First-principles data

Q: What does GGA-PBEsol give for In in Pm-3m?
A: The density is 6.978 g/cm³, the mean distance to the nearest neighbour is 3.012 Å, the lattice constant a is 3.012 Å and the mean distance from the In site to its 6 nearest neighbours is 3.012 Å.
When In (I4/mmm) is measured, the density is 7.28 g/cm³ (298 K, from structural data).

Q: What does WC give for a two-dimensional crystal of MoO₃ (in-plane strain: -1%, biaxial)?
A: The ionization potential is 8.12 eV.

Task: estimate the PET-OMat-S (machine-learned potential) result for WC-type NbN in P-6m2 (-1.6% biaxial strain in the (10-10) plane).
Answer: energy relative to the unstrained cell 12.90 meV/atom and mean in-plane stress, positive in tension -12.05 GPa

Q: What does GGA-PBE give for tetragonal Cu₂CdTiTe₄ in I4̄2m (uniaxially strained by +0.5% along [110]) (remark: doubtful)?
A: The hole mass (harmonic mean over directions) is 0.466 m_e.